Q: What does RPBE on r2SCAN geometries give for the recoil ejection of SiBr from the surface of Br-modified (100) Si (2×1 reconstruction, starting termination of one H per dimer atom, 3.4 Br-for-H substitutions per nm²) (whole SiBr group kicked along the outward surface normal, 3 Si–Si bonds to the surface, group's Si atom 2.07 Å below the topmost atom, 1.18 nm² cell, 0 K) (remark: the same calculation in r2SCAN missed its lab check on differences between elements' cohesive energies)?
A: The frozen-fragment dissociation energy for loss of neutral SiBr is 5.64 eV.

Task: estimate the LAK on r2SCAN geometries result for a Ga atom (bonded to 4 O; 3.34 Å from the defect) at interstitial H (charge +1; as a hydroxyl; nearest metals Zn at 2.3 Å, Zn at 2.3 Å, Ga at 2.4 Å, Zn at 2.5 Å and Ga at 3.0 Å) in amorphous GaZnO_x (Ga/Zn = 1/1) (remark: such values missed their lab check; a learned potential made the glass; the sign means little, as η is near 1).
Answer: C_Q (e²qQ/h) of ⁷¹Ga 20.0 MHz

Q: What does r2SCAN on HSE06 geometries give for a Cl_O-F_i pair in baddeleyite (ZrO2) (charge -1, spin 1/2, on the O site with 3 Zr at a mean 2.09 Å, about C1 symmetry, nucleus: Zr with 7 O at 2.04 to 2.35 Å and 1 Cl at 3.26 Å, 4.01 Å from the atom with the most spin) (remark: hardly checked against measurements for such a metal; the orbital term is left out, and may be large; the isotropic part lacks core polarization; in a test radical the isotropic part was over 25% off the all-electron value)?
A: The ⁹¹Zr anisotropic hyperfine coupling constant b (A∥ = a + 2b) is 0.99 MHz.

Task: estimate the rev-vdW-DF2 on r2SCAN+rVV10 geometries result for the reaction Si-Si + H2S → Si-SH + H-Si of one molecule with one Si-Si bond in hydrogenated amorphous silicon (a-Si:H) containing 10% hydrogen (H12Si108 supercell) (one scissile bond of 2.35 Å, chosen for a low-energy TS, Si under attack linked to 4 Si, leaving-group Si linked to 4 Si at 99°, 104° and 119° to the scissile bond) (remark: barely checked against measurements; a learned potential made the glass; probably about 0.2 eV too low, to judge by coupled cluster on molecules; the highest of 2 saddles).
Answer: activation energy relative to the molecule's lowest-energy state next to the bond 0.65 eV

Task: estimate the PBEsol ΔSCF on r2SCAN geometries result for Sc on Ga's site next to interstitial Be in wurtzite GaN in P63mc (charge +2, atom: Sc with 4 N at 2.05 to 2.16 Å, part of the defect) (remark: such values missed their lab check, which had only other elements).
Answer: Sc 2p core-level shift with respect to Sc_Ga in the 0 charge state 1.07 eV

Task: estimate the RPBE on rescaled r2SCAN geometries result for the Mn-C pair (Mn on Cu's site and interstitial C) in CuAl2 in I4/mcm (θ phase structure, 96-site supercell, 3.99 Å apart, sharing 1 host neighbour, C beside 4 Al) (remark: not checked against measurements; the functionals find different magnetic states; may not be converged with the k-mesh).
Answer: binding energy E_b (positive values indicate an attractive interaction) 0.008 eV

Task: estimate the HSE06 on r2SCAN geometries result for an O atom (bonded to 3 In; 2.73 Å from the defect) at an O vacancy with one H 4.0 Å away (charge -1; as H on metal; the missing O was bonded to 2 In and 2 Zn; the metals nearest to the vacant site are Ga at 1.6 Å, In at 1.6 Å, Zn at 2.1 Å, Ga at 3.2 Å and Zn at 3.4 Å) in amorphous indium gallium zinc oxide with an atomic ratio of In:Ga:Zn = 3:1:1 (remark: such values missed their lab check; a learned potential made the glass; it may ionize in a larger cell; metals trap two of the electrons, and in HSE06 such forms are almost never as stable as charge +1).
Answer: nuclear quadrupole coupling constant C_Q of ¹⁷O 6.32 MHz

Task: estimate the HSE06 on r2SCAN geometries result for an O atom (bonded to 3 In; 3.79 Å from the defect) at interstitial H (charge -1; as H on metal; nearest metals Ga at 1.7 Å, In at 1.9 Å, In at 2.9 Å, In at 3.2 Å and Ga at 3.6 Å) in amorphous InGaO_x (In/Ga = 2/1) (remark: such values missed their lab check; a learned potential made the glass; usually not the lowest form at this charge).
Answer: nuclear quadrupole coupling constant C_Q of ¹⁷O 6.04 MHz

Q: What does r2SCAN molecular dynamics give for one impact of a neutral 50 eV Ar atom on chlorinated monoclinic HfO2(-111), with 2.3 terminal Cl and 6.9 bridging Cl per nm² (incident along the normal, on a line that passes 0.48 Å from Cl 1.1 Å above the top and 1.72 Å from Hf 0.6 Å below the top, slab at 0 K) (remark: not checked against measurements; one trajectory, not a mean)?
A: The number of the slab's original bonds that stay broken between surviving atoms after relaxing is 4 and the number of bonds newly made in the slab between the atoms left, after relaxation is 4.

Task: estimate the transition-state theory on HSE06-D3(BJ)//r2SCAN+rVV10 result for the reaction CH3* + H* → CH4(g) (recombinative desorption) at two top atoms that face each other across a trough (Al-CH3 and As-H) on otherwise pristine AlAs(110) surface (simulation box cross-sectional area: 1.36 nm2) (remark: r2SCAN+rVV10 missed its lab check on barriers).
Answer: log10 of the barrier-crossing rate constant (k in s⁻¹) at 400 °C 4.0, log10 of the barrier-crossing rate constant (k in s⁻¹) at 550 °C 5.4 and log10 of the barrier-crossing rate constant (k in s⁻¹) at 700 °C 6.4

Q: What does r2SCAN+rVV10 give for a free-standing 6-cation-layer film of BCT-AlN (P42/mnm) with (100) faces (indices based on a 5.3 × 5.3 × 3.1 Å unit cell, 2×1 supercell, coverage of 3 H2O per 33 Å² on each side) (remark: not checked against measurements)?
A: The vertical distance from cation layer 1 to cation layer 2, counted from the surface and averaged over the upper and lower faces is 2.648 angstrom, the vertical distance from cation layer 2 to cation layer 3, counted from the surface and averaged over the upper and lower faces is 2.629 angstrom and the vertical distance from cation layer 3 to cation layer 4, counted from the surface and averaged over the upper and lower faces is 2.634 angstrom.

Task: estimate the HSE06 on r2SCAN geometries result for an H atom (neighbours In at 1.89 Å (which has 4 O), In at 2.13 Å (5 O); nearest O at 2.48 and 2.48 Å) at an O vacancy holding one H (charge -1; as H on metal; the missing O was bonded to 3 In and 1 Ga; nearest metals In at 1.8 Å, Ga at 1.9 Å, In at 2.4 Å, In at 2.8 Å and In at 3.4 Å) in amorphous indium gallium zinc oxide with an atomic ratio of In:Ga:Zn = 10:1:1 (remark: such values missed their lab check, which had only other elements; a learned potential made the glass; it may ionize in a larger cell; metals trap two of the electrons, and in HSE06 such forms are almost never as stable as charge +1).
Answer: C_Q (e²qQ/h) of ²H 0.035 MHz and asymmetry parameter η of the electric field gradient tensor 0.57

Task: estimate the r2SCAN result for the H-decorated V_O near the interface between the (100) face of orthorhombic Hf0.5Zr0.5O2 and amorphous Al2O3 (0.0 Å into the a-Al2O3 from interface 1) (remark: one site in one model; a metastable level in HSE06; the passivant doesn't stay bonded at the defect; its depth differs with its charge; the same calculation in HSE06 missed its lab check).
Answer: ε(+3/+2) − E_VBM (orthorhombic Hf0.5Zr0.5O2) 3.87 eV and ε(+2/+1) − E_VBM (orthorhombic Hf0.5Zr0.5O2) 1.05 eV

Task: estimate the LAK on r2SCAN geometries result for Zn2SnO4 (P4122) with In at 3.1×10²¹ cm⁻³ on 12.5% of Zn sites (r2SCAN cell dimensions of the dopant-free crystal, periodic neutral dopants on 4-coordinate sites with O ligands, local point group 2, spin-orbit effects excluded) (remark: not checked against measurements; another form is close in energy, and other methods may prefer it).
Answer: v_doped/v_undoped (band velocity at the Fermi surface, supercell folding corrected) 1, Bloch spectral weight of the unfolded band at the Fermi level E_F 89 %, In character of the band at the Fermi surface 17 % and pre-doping band weight on the replaced atom at E_F 3.6 %

Q: What does r2SCAN give for a Ga atom (with a share of the trapped electrons; neighbours O at 1.87, 1.87 and 1.92 Å; nearest metal Ga at 2.33 Å; 2.49 Å from the defect) at interstitial H (charge -1; as a hydroxyl; nearest metals Ga at 2.5 Å, Ga at 2.5 Å, Ga at 2.8 Å, Ga at 2.9 Å and Ga at 3.1 Å) in non-crystalline Ga2O3 (remark: a learned potential made the glass; metals trap two of the electrons)?
A: The n_s(defect) − n_s(no defect) within the same atom's sphere is 0.10.

Task: estimate the RPBE//r2SCAN+rVV10 result for the removal of one surface atom as RuBr3(g) on ruthenium (10-10) surface, bare before adsorption, with 6.5 × 10¹⁴ Br atoms/cm² adsorbed (periodic surface cell, 0.92 nm² in area) (remark: not checked against measurements; an upper bound; its electronic state is in doubt; r2SCAN+rVV10's magnetism here may be an artefact).
Answer: minimum removal energy over the sites sampled, any ligands coming from the surface 5.59 eV

Task: estimate the RPBE on r2SCAN geometries result for an extra In atom in amorphous TiSi (relaxed from the largest voids, mean over sites) (remark: not checked against measurements; a learned potential made the glass).
Answer: solution energy referenced to bulk In 1.54 eV

Task: estimate the r2SCAN result for a Zn atom (bonded to 4 O; 2.72 Å from the defect) at interstitial H (charge -1; as H on metal; nearest metals Zn at 1.6 Å, In at 2.6 Å, Zn at 2.7 Å, Ga at 3.1 Å and Zn at 3.1 Å) in amorphous indium gallium zinc oxide with an atomic ratio of In:Ga:Zn = 5:1:6 (remark: not checked against measurements; a learned potential made the glass; usually not the lowest form at this charge; includes a lasting rearrangement of the glass; without the cell's charged background, about 0.2 eV higher per unit of positive charge; with the core hole its sign may differ).
Answer: Zn 1s XPS binding energy shift (initial-state approximation) referenced to the mean of all Zn sites in the defect-free film -0.03 eV and initial-state ΔBE(Zn 1s) vs. the same atom without the defect 0.03 eV

Q: What does rev-vdW-DF2 give for an ordered monolayer of the alcohol C12H26O (R-OH → RO* + H*, R = dodecyl, H* on a surface anion) on bare MgO(100) (4.55 molecules per nm², 2 per cell) (remark: this kind of calculation missed its lab check; protons moved, so the layer isn't quite the equation's product)?
A: The adlayer thickness from the outermost atom of the uncoated surface to that of the adsorbates, disregarding hydrogen is 14.1 angstrom.

Task: estimate the r2SCAN on r2SCAN+rVV10 geometries result for the adsorbed product of the step N-H* + BCl3 → N-BCl2* + HCl on TiN(111), with a full layer of NH in the places of the next N (coverage 1.08 per nm²) (remark: an idealized termination; the product may have lower forms).
Answer: work function (WF) of the surface with the adsorbed species 3.61 eV

Q: What does B3LYP-D4/C-PCM with no outer waters give for the aqueous species In(C2H8N2)3³⁺ (octahedral, singlet, ligand bound by 6 amine N; ligand, in any protonation state: ethylenediamine)?
A: The largest harmonic vibrational wave number ν̃ is 3544 1/cm.

Q: What does harmonic transition-state theory on rev-vdW-DF2 give for the reaction Hf(N(CH3)2)2(NH3)(Cp)* → Hf(N(CH3)2)(NH3)(Cp)* + N(CH3)2* on Hf/N-terminated HfN(100) (remark: this method missed its lab check on barriers; the barrier may be too low, as DFT didn't follow the whole path)?
A: The 200 °C forward rate constant, log10(k/s⁻¹) is 4.5, the 300 °C forward rate constant, log10(k/s⁻¹) is 6.0, the 400 °C forward rate constant, log10(k/s⁻¹) is 7.0 and the 300 °C reverse rate constant per site at unit coverages, log10(k/s⁻¹) is 3.7.

Task: estimate the r2SCAN result for interstitial H near the interface of amorphous Y2O3 on amorphous SiO2 (3.7 Å into the amorphous Y2O3 from interface 1, bonded to 1 O at charge +1, bonded to 3 Y at charge -1, Fermi level at the VBM of amorphous Y2O3, against H2 molecules) (remark: one site in one model; its depth differs with its charge; not checked against measurements).
Answer: defect formation energy E_f for q = +1 -1.88 eV

Q: What does RPBE on rescaled r2SCAN geometries give for an additional Ar atom in a-Ta2N (in one cell, at the most stable site, with nearby atoms N 2.71, N 2.72, Ta 2.74, N 2.81, Ta 2.82, Ta 2.86, N 2.92, N 2.97, Ta 3.17, Ta 3.30, Ta 3.38, Ta 3.47 Å away, without zero-point energy) (remark: not checked against measurements; the glass itself settled at a site, which makes this unsure; a learned potential made the glass)?
A: The E_s at the lowest-energy site per atom, relative to gas-phase Ar is 3.82 eV.

Task: estimate the rev-vdW-DF2//r2SCAN+rVV10 result for the reaction HfBr2* + 2 F* → Hf vacancy + HfF2Br2(g) at a top Hf atom (originally bonded to 6 F; already out on the surface, 6.3 Å from its lattice site) on fluorinated m-HfO2(-111), F areal density 18.3 × 10¹⁴ cm⁻² (after surface restructuring, in a cell of 1.31 nm²) (remark: not checked against measurements; the surface has many rebuilt forms, and lower ones may exist; the surface is metastable, as it has a lower form).
Answer: energy required for desorption of the etch product 2.16 eV

Q: What does harmonic transition-state theory on RPBE//rev-vdW-DF2 give for the reaction Ni(dmap)2* → Ni(dmap)* + dmap* on Ni/Si-terminated NiSi(111) precovered with 10.4 O per nm² (1.54 nm² cell, dmap: 1-dimethylamino-2-propoxide) (remark: the layer has a lower arrangement that the search missed; the barrier may be far too high, as the path may not begin at the reactant's lowest pose; the surface itself rearranges; counts from the reactant's rearranged layer; the top may be too high, as its layer is in a higher form than the reactant's; may include a further rebuilding of the surface; a lower path may have been missed; any barrier to entering the layer is left out)?
A: The log10 of the reactive sticking coefficient at 300 °C, neglecting site blocking by the layer is -12.1.

Q: What does PBEsol ΔSCF on r2SCAN+rVV10 geometries give for a surface O atom (bonded to H and Zn, and to O of the adsorbate; donating an H bond to O; 0.5 Å above the adsorbate-free surface's top heavy atom) beside adsorbed atomic O on hydroxylated wurtzite ZnO(0001), with 5.6 bridging OH per nm² (coverage 0.92 per nm²) (remark: the slab has an unscreened polarization field; the slab's own field lowers the top's lines by roughly 0.2 eV against the substrate's; a bond of the surface opens; less sure, as electrons probably drifted into a level that the hole pulls down)?
A: The O 1s binding energy (referenced to the vacuum level of the adsorbate-free surface, calibrated to one measured line) is 535.81 eV and the E_B(O 1s) − E_B(substrate O 1s) is 2.28 eV.

Task: estimate the rev-vdW-DF2 result for an ordered monolayer of the amine C6H7N (R-NH2 → RNH2*, R = phenyl) on unmodified rhenium (0001) (coverage 3.81 molecules nm⁻², 2 per surface cell) (remark: this kind of calculation missed its lab check; not every molecule is bonded to the surface; a ring has leant over, and binds through its carbons).
Answer: adlayer thickness from the outermost atom of the uncoated surface to that of the adsorbates, disregarding hydrogen 4.5 angstrom

Q: What does r2SCAN+rVV10//rev-vdW-DF2 give for H loss from SiH2Cl2* to give SiHCl2* and H* on the Si-terminated (110) facet of Mo3Si already carrying 5.9 I adatoms per nm² (slab area 1.35 × 10⁻¹⁴ cm² per cell) (remark: the same calculation in rev-vdW-DF2 missed its lab check on clean surfaces' barriers; any barrier to entering the layer is left out)?
A: The apparent activation energy relative to the gas-phase reactant is 0.87 eV.

Q: What does HSE06 give for a Si_C-C_i pair in C in #227 (charge +1, spin 1/2, about Cs symmetry, nucleus: C with 4 C at 1.51 to 1.55 Å, 2.3 Å from the atom with the most spin, mean of 2 alike)?
A: The A_iso(¹³C) is 31.3 MHz, the dipolar part of the ¹³C hyperfine interaction, (A∥ − A_iso)/2 is 4.52 MHz, the Voronoi spin population of the atom is 0.034 electrons, the atomic s spin population ρ_s (PAW sphere) is 0.005 electrons and the p-projected spin magnetization within the atom's PAW sphere is 0.021 electrons.

Q: What does r2SCAN+rVV10 give for the reaction P-O + CH3OH → P-OCH3 + H-O of one molecule with one P-O bond in phosphosilicate glass (P/Si molar ratio 0.125, simulated as Si32P4O74) (for one 1.59 Å P–O bond chosen for a low-energy transition state, attacked P bonded to 4 O, leaving O bonded to 1 P and 1 Si with a bond angle of 136°) (remark: this method missed its lab check on reaction energies; the glass is a bond-switching model)?
A: The E(product) − E(empty glass) − E(free molecule) is -0.84 eV.

Task: estimate the optB88-vdW//rev-vdW-DF2 result for CH3OH(ads) → CH3O(ads) + H(ads) on acetylacetonate-covered Rh(111) (1.3 ligands/nm²) (1.57 nm² cell, acac: acetylacetonate) (remark: the same calculation in rev-vdW-DF2 missed its lab check on clean surfaces' barriers).
Answer: activation energy from the adsorbed reactant 0.97 eV and E_a,rev (from separately adsorbed products) 0.94 eV